First-principles data

Q: What does r2SCAN+rVV10 give for the (311) surface of Ni3Si in Pm-3m (7.3 Å film)?
A: The electronic DOS in a window of about ±0.2 eV centered on the Fermi energy is 0.888 states/eV per atom.

Task: estimate the AM05 result for L21 MnCu2In(110) surface (8.6 Å thin film).
Answer: electronic DOS in a window of about ±0.2 eV centered on the Fermi energy 0.479 states/eV per atom and largest local spin magnetic moment μ_spin 4.014 μ_B

Q: What does r2SCAN+rVV10 give for a (110) slab of Zr2CrZn intermetallic in P4/mmm, tetragonal (9.2 Å thin film)?
A: The electronic DOS in a window of about ±0.2 eV centered on the Fermi energy is 0.701 states/eV per atom, the electron spin polarization in an energy window around E_F is -48.66 % and the largest local spin magnetic moment μ_spin is 3.359 μ_B.

Task: estimate the DFT-r2SCAN result for a (001) slab of Ir5Al6 intermetallic in Immm, orthorhombic (19.0 Å thin film).
Answer: electronic DOS in a window of about ±0.2 eV centered on the Fermi energy 0.271 states/eV per atom

Task: estimate the DFT-r2SCAN result for Nb3Au intermetallic in P4/mmm, tetragonal.
Answer: electronic DOS in a window of about ±0.2 eV centered on the Fermi energy 0.894 states/eV per atom and average v_F 3.907 10⁵ m/s

Q: What does DFT-HSE06 give for a (10-10) slab of hafnium aluminum arsenide (Hf6AlAs2) in P-62m, hexagonal (12.5 Å thin film)?
A: The electronic DOS in a window of about ±0.2 eV centered on the Fermi energy is 0.565 states/eV per atom.

Q: What does MS-B86bl give for HfIrGe in P63mc?
A: The electronic DOS in a window of about ±0.2 eV centered on the Fermi energy is 0.588 states/eV per atom.

Task: estimate the r2SCAN-L result for As4 Sc5 Se1 in I4/m, tetragonal.
Answer: electronic DOS in a window of about ±0.2 eV centered on the Fermi energy 0.231 states/eV per atom